First-principles data

compound  case  theory  remark  result
inward diffusion of Cl at the Ru(0001) surface  1.7 Cl atoms/nm², from its most stable site on the surface to that 2.15 to 4.3 Å deep  rev-vdW-DF2  not checked against measurements; rough, as the saddle is mainly a motion of other atoms; the saddle leads to a state with a displaced host atom  zero-point correction to the barrier 0.02 eV
inward diffusion of S at the Si-terminated MnP-type RhSi(011) surface  axes b < a < c, 1.3 S atoms/nm², from its most stable site on the surface to that up to 2.15 Å deep  rev-vdW-DF2  not checked against measurements; rough, as the saddle is mainly a motion of other atoms; the saddle leads to a state with a displaced host atom  zero-point correction to the barrier 0 eV; rate prefactor (300 °C) 2.7e+12 s⁻¹
outward S diffusion at NbSi2(10-12) (Si-terminated)  1.0 S/nm², subsurface (≤ 2.15 Å deep) → surface, most stable site of each  rev-vdW-DF2  not checked against measurements; a host atom moved far off its site; metastable, as a structure with a displaced host atom lies over 1 eV lower; a lower route may have been missed; rough, as the saddle is mainly a motion of other atoms; the saddle leads to a state with a displaced host atom  zero-point correction to the barrier -0.02 eV; rate prefactor (300 °C) 6.3e+12 s⁻¹